DFT results

- Cu₂ZnGeSeS₂Te (Cm, No. 8): WC (remark: doubtful: it includes the strain energy of another functional's geometry) E_mix (ref. Cu₂ZnGeS₃Te and Cu₂ZnGeSe₃Te, both Cm) 8.821 meV/atom
- Cu₂ZnGeSe₂STe (P1, No. 1): HSE06 (remark: doubtful: it includes the strain energy of another functional's geometry) E_mix (ref. Cu₂ZnGeS₃Te and Cu₂ZnGeSe₃Te, both Cm) 3.723 meV/atom